First-principles data

At the HSE06 on r2SCAN+rVV10 geometries level, polar orthorhombic (Pca21) Hf0.75Zr0.25O2 with Sr on 3.12% of the cation sites and compensating vacancies on 1.56% of the O sites (stress-free, one quasi-random Hf23Zr8SrO63 cell, uniform polarization reversal with the polar and spacer layers swapping roles) (remark: another path to the same state is lower) shows a calculated E_gap (at the transition state) of 5.22 eV. According to r²SCAN, the C_{N}-Hf_{Al} associate in aluminium nitride (AlN) (charge state 0) (remark: such values missed their lab check, which had only other elements) has an initial-state EB(defective) − EB(pristine) for Al 2p, averaged over 3 atoms 2.4 Å from the defect center of -0.43 eV, an initial-state EB(defective) − EB(pristine) for Al 2p, averaged over 3 atoms 3.9 Å from the defect center of 0.15 eV, an initial-state Al 2p BE shift vs. pristine bulk (one atom, 4.0 Å from defect center) of 0.00 eV and an initial-state Al 2p BE shift vs. pristine bulk (one atom, 5.9 Å from defect center) of 0.25 eV. At the r2SCAN with HSE06 band edges level, Nb on Ga's site in GaAl3P4 (P-43m) (an ordered alloy, with the pure elements as reservoirs) (remark: not checked against measurements) shows a formation energy for EF in the middle of the band gap of 1.67 eV and a preferred defect charge q with the electron chemical potential at mid-gap of 0.00 e. At the r2SCAN+rVV10 on rescaled rev-vdW-DF2 geometries level, F in-diffusion at Co/Si-terminated CoSi2(110) (1.2 F nm⁻², initial state: lowest-energy site ≤ 2.15 Å deep, final state: lowest-energy site 2.15–4.3 Å deep) (remark: not checked against measurements; not the effective barrier, as the route passes a lower minimum that would trap the atom) shows an ETS − EIS without zero-point energy of 0.24 eV. At the r²SCAN level, the F_{O}-Nb_{Zr} associate in monoclinic zirconium(IV) oxide (lowest-energy configuration for each charge state) (remark: not checked against measurements) shows a relaxation volume ΔV_rel of the 0 charge state of 2.0 Å³. According to r2SCAN+rVV10, the reaction N-H* + BCl3 → N-BCl2* + HCl (first ligand exchange) on NH-terminated TiN(111) with NH at every N site of the next layer (cell cross-section 0.93 nm² parallel to the surface) has a new B-N bond length in the product of 1.37 Å. According to r²SCAN, a Sn_{La} center in hexagonal lanthanum sesquioxide (spin-polarized, total moment 0 μB at charge state -1 and 1 μB at charge state -2, not the lowest-energy structure but a metastable one at charge state -1) (remark: one charge is never the lowest (negative U); one charge would lose its carrier to a band; from an extrapolated curve; such values missed their lab check) has a lattice relaxation energy in charge state -2, starting from the relaxed structure of charge state -1 of 1.27 eV and a S (q = -2, from the q = -1 geometry) of 80. At the detailed balance with unit sticking on rev-vdW-DF2 level, Ni(Me-amd)2 adsorbed on Ni/Si-terminated NiSi(010) (axes b < a < c) (Me-amd: N,N'-dimethylacetamidinate) (remark: this method missed its lab check on binding energies; the surface itself rearranges; some starts fell apart, so it may be short-lived) shows a log10 of the thermal desorption rate constant k_des in s⁻¹ at 200 °C of -30.0, a log10 of the thermal desorption rate constant k_des in s⁻¹ at 300 °C of -21.0 and a log10 of the thermal desorption rate constant k_des in s⁻¹ at 400 °C of -14.7. According to ωB97M-V//ωB97X-D3(BJ), the gas-phase oxidative addition Ir(C2H4)Cp + N2H4 → Ir(C2H4)(NH2)2Cp (remark: this method missed its lab check on transition metals' reaction enthalpies) has a ΔH_rxn at 298 K of -159.8 kJ mol⁻¹, a reaction Gibbs free energy (T = 100 °C, p = 1 bar) of -93.5 kJ mol⁻¹, a reaction Gibbs free energy (T = 200 °C, p = 1 bar) of -76.2 kJ mol⁻¹, a reaction Gibbs free energy (T = 300 °C, p = 1 bar) of -59.3 kJ mol⁻¹ and a reaction Gibbs free energy (T = 400 °C, p = 1 bar) of -42.7 kJ mol⁻¹. According to ωB97M-V/C-PCM//B3LYP-D4, the aqueous cleavage of the Zn-Te bond of Zn(OH)(H2O)2-TeH (a cluster model of ZnTe) by HF (3 further explicit waters, etchant at 1 mol/L, a path on which the metal first binds the new group) (remark: this method missed its lab check; a structure keeps a stray imaginary mode; the metal has fewer neighbors than in many solids, so may react far more easily than its film; the metal may hold too few waters; ωB97M-V's barriers on metals are below measured ones) has an effective activation Gibbs energy at 25 °C (maximum rise above the lowest preceding minimum, reactants included) of 49.7 kJ mol⁻¹ and a log10 of the Eyring rate constant per bond (s⁻¹) at 25 °C and 1 M etchant of 4.1. At the DD-r2SCAN level, a V_{O} center in zircon (ZrSiO4) (total spin moment of 0 μB in the +2 charge state and 1 μB in the +1 charge state) (remark: one charge is never the lowest (negative U)) shows a configuration coordinate displacement ΔQ for the +2/+1 transition of 6.52 amu^½ Å and a maximum displacement of any atom between the q = +2 and q = +1 geometries of 0.85 Å. At the r2SCAN-D4/SMD//B3LYP-D4 level, aqueous Si–N bond breaking in Si(NH2)F2–N(SiH3)2 (model cluster for silicon nitride) by the HO2⁻ ion without breaking its O–O bond (3 additional explicit water molecules, 1 M etchant, associative mechanism) (remark: this method missed its lab check; the vibrations don't confirm a saddle) shows a ΔG‡ for Si-O bond formation via TS3 measured from the separated reactants at 25 °C of -2.8 kJ mol⁻¹. According to r2SCAN on HSE06 geometries, the Hf_{Al}-V_{Al} associate in α-aluminum(III) oxide (R-3c, #167) (charge 0, spin 1, about C1 symmetry, nucleus: O with 4 Al at 1.85 to 2.08 Å, 2.29 Å from the atom with the most spin) has a ¹⁷O quadrupole coupling constant of 3.36 MHz and a spin-up minus spin-down electron count in the atom's Voronoi cell of 0.146 electrons. According to r²SCAN, cubic ruthenium monosilicide (RuSi) (Pm-3m, #221) (tensile axis [111], superimposed isotropic tension held at 2 GPa, remaining stresses relaxed, with the hydrostatically expanded crystal as the stress and strain reference) (remark: past the first instability in r2SCAN) has a lowest phonon frequency at 7.5% tensile strain (small-supercell wavevectors, translational modes excluded, negative if imaginary) of -0.97 THz, a lowest phonon frequency at 10% tensile strain (small-supercell wavevectors, translational modes excluded, negative if imaginary) of -2.88 THz and a lowest phonon frequency at 17.5% tensile strain (small-supercell wavevectors, translational modes excluded, negative if imaginary) of -4.34 THz. According to r2SCAN+rVV10, Zn-substituted m-phase ZrO2 (P21/c) with a Zn cation fraction of 3.12% and a compensating O-vacancy fraction of 1.56% (polar-phase (111) in-plane lattice, ε∥ = +2%, this phase in its lowest-energy epitaxial orientation, single quasirandom Zr31ZnO63 supercell) has an average first-shell bond length of Zn of 2.125 Å. At the DD-PBE0 on r2SCAN geometries level, an extra iridium atom in porous organosilicate glass (SiCOH) with a 2:3 methyl-to-Si ratio (charge q = +1, average of all cells) (remark: not checked against measurements; the glass is a bond-switching model; a lower path may be missing; a saddle is unconfirmed) shows an Em (10 Å, from lowest-energy site) of 3.82 eV. According to PBEsol on r2SCAN geometries, Be diffusing by the vacancy mechanism in cubic platinum dialuminide (PtAl2) (Fm-3m, #225) (on the Al sublattice, in a pair with one Al vacancy) (remark: not checked against measurements) has an Eb(solute–vacancy), with Eb > 0 for attraction of 0.00 eV. At the LC-ωPBE-D3(BJ)/SMD//B3LYP-D4 level, the BN cluster model B(NH2)2–NHB(NH2)2 undergoing B–N bond cleavage by HF with H3O⁺ (aq) (3 more waters included explicitly, 1 mol dm⁻³ etchant with its components already associated, proceeds associatively) (remark: this method missed its lab check) shows a ΔG of the reactant complex vs. separated reactants (25 °C) of -44.4 kJ mol⁻¹, a free energy of the B–F bond-forming transition state TS1 relative to the isolated reactants at 25 °C of -19.8 kJ mol⁻¹, a free-energy difference at 25 °C (first intermediate, an adduct, minus separated reactants) of -71.8 kJ mol⁻¹, a relative Gibbs energy of TS2 (hydrogen transfer, 25 °C, separated reactants as zero) of -68.0 kJ mol⁻¹, a Gibbs free energy of the second intermediate (adduct) relative to the separated reactants at 25 °C of -105.9 kJ mol⁻¹ and an Int3 adduct free energy vs. free reactants (25 °C) of -61.9 kJ mol⁻¹. At the r2SCAN on HSE06 geometries level, the In_{Hf}-H_{i} associate in monoclinic hafnium(IV) oxide (P21/c, #14) (charge +1, spin 1/2, about C1 symmetry, nucleus: In with 6 O at 2.07 to 2.33 Å, part of the defect, 2.51 Å from the atom with the most spin) shows a ¹¹⁵In nuclear quadrupole coupling constant of 136 MHz and a spin-up minus spin-down electron count in the atom's Voronoi cell of 0.001 electrons. At the PBE0-D3(BJ)//ωB97X-D3(BJ) level, the reactant-side complex along the gas-phase abstraction path from RhH(PF3)4 + NH2 to Rh(PF3)4 + NH3 (doublet state) (remark: not checked against measurements) shows a H − H(separated reactants) at 298 K of -5.2 kJ mol⁻¹. At the HSE level, the Hf_{Ga}-V_{Ga} associate in β-gallium sesquioxide (defect charge -1, electron spin 1/2, sites Ga (CN 4, ⟨Ga–O⟩ = 1.84 Å) and Ga (CN 4, ⟨Ga–O⟩ = 1.84 Å), point symmetry close to Cs) (remark: this charge is never the stable one) shows a net unpaired spin on all gallium atoms combined of -0.02 electrons, a net unpaired spin on all hafnium atoms combined of 0.00 electrons and a net unpaired spin on all oxygen atoms combined of 1.02 electrons. According to r2SCAN+rVV10, the reaction O-H* + SiH3(NiPr2) → O-SiH3* + HNiPr2 (first ligand exchange) on OH/H-terminated Si0.5Ge0.5(100), OH on the dimer Si and H on the dimer Ge, alternating sides along the row (cell cross-section 1.22 nm² parallel to the surface) (remark: not checked against measurements; one random arrangement of the alloy) has an adsorption energy before reaction (negative if bound) of -0.73 eV, a net reaction energy including product desorption, from separated reactants to separated products of -0.84 eV, an E(adsorbed products) − E(separated reactants), before desorption of -1.19 eV and a ΔE_des of the gaseous product of 0.34 eV. At the r2SCAN on HSE06 geometries level, the F_{O}-N_{O} associate in hafnium zirconate (HfZrO4) (Pc, #7) (polar orthorhombic phase, Hf and Zr in alternate (001) planes, charge -1, spin 1/2, on the O site with 1 Hf and 2 Zr at a mean 2.11 Å and the O site with 2 Hf and 2 Zr at a mean 2.19 Å, about C1 symmetry, nucleus: Zr with 6 O at 2.11 to 2.41 Å and 1 F at 2.17 Å, with the most spin) (remark: hardly checked against measurements for such a metal; much of the isotropic part may be the PAW potential's error; the isotropic part is numerically unsure by about 3 MHz; the orbital term is left out, and may be large; the isotropic part lacks core polarization; in a test radical the isotropic part was over 25% off the all-electron value) shows a ⁹¹Zr isotropic hyperfine coupling constant of 70.0 MHz. At the r²SCAN level, an O atom (bonded to 3 Ga at 1.87 to 1.90 Å) in amorphous indium gallium oxide with an atomic In:Ga ratio of 1:2 (quenched structure 6, no defects) (remark: such values missed their lab check; a learned potential made the glass) shows a C_Q (e²qQ/h) of ¹⁷O of 6.90 MHz and an electric-field-gradient (EFG) asymmetry η of 0.22.